crystal & space group & system & theory & remark & result \\
\hline
triclinic Zr₂Ti₃CrN₆ & P1̄, #2 & Sc on the Zr site, 1/4 substitution & PBEsol+DMFT & - & largest lasting moment of a d shell in the paramagnet 2.121 μB; largest instantaneous moment of a d shell 2.581 μB \\
Sr2SnRuO6 & C2/m & - & hybrid DFT (HSE06) & - & net magnetic moment 0.20 μB/atom \\
tetragonal Co₃Ni₂Si₅ & P4/mmm, #123 & (1 1 0) slab, t_film = 5.9 Å & DFT (r2SCAN) & - & density of states within about 0.2 eV of the Fermi level 0.432 states/eV per atom \\
monoclinic beryllium diphosphide & P2₁/c, #14 & - & hybrid DFT (HSE06) & - & theoretical band gap 1.73 eV \\
orthorhombic Sr₅Pd₂Sn & Fmmm, #69 & neutral antisite Sn on the Pd sublattice, pure-element reservoirs, 32-atom supercell & r2SCAN+D3(BJ)-ATM & - & formation energy -0.41 eV \\
monoclinic Co₄Si₅ & P2₁/m, #11 & Fe on the Co site (site 1 of 4), 1/16 substitution & r2SCAN+rVV10 & - & substitution energy 0.84 eV \\
tetragonal TaW₆Mo & P4/mmm, #123 & - & BEEF-vdW & - & density of states within about 0.4 eV of the Fermi level 0.422 states/eV per atom \\
monoclinic Rh₃CoRu₄ & P2/m, #10 & - & PBEsol+DMFT & - & largest lasting moment of a d shell in the paramagnet 0.587 μB; largest instantaneous moment of a d shell 1.632 μB; mass enhancement of the quasiparticles 1.400 \\
tetragonal Co₈Sn & I4/mmm, #139 & - & DFT (LDA) & doubtful: it includes the strain energy of another functional's geometry & formation energy 0.11 eV/atom \\
rhombohedral Zr₂W₂C₃ & R3̄m, #166 & Mo on the W site, 1/8 substitution & hybrid DFT (HSE06) & - & density of states within about 0.4 eV of the Fermi level 0.247 states/eV per atom \\
tetragonal Sc₄BiSb₂ & I4̄2d, #122 & neutral vacancy on the Sb sublattice, pure-element reservoirs, 28-atom supercell & r2SCAN+SOC & doubtful: it includes the strain energy of another functional's geometry & formation energy 3.86 eV \\
tetragonal La₄PdZn & P4/mcc, #124 & (1 0 1) slab, t_film = 7.0 Å & DFT (r2SCAN) & - & work function 2.92 eV \\
trigonal GeSi₃C₃Sn & P3m1, #156 & - & SCAN & - & formation energy 0.38 eV/atom \\
rhombohedral BaPb₃ & R3̄m, #166 & (0001) slab, t_film = 22.6 Å & DFT (PBEsol) & - & surface energy 0.45 J/m2 \\
orthorhombic CrZrTaC₃ & Imm2, #44 & - & r2SCAN+rVV10 & - & volume 11.2 Å³/atom \\
Lu4Se3S & Pm-3m & neutral S-on-Se antisite, 32-atom cell & DFT (PBEsol) & - & density of states within about 0.4 eV of the Fermi level 0.454 states/eV per atom \\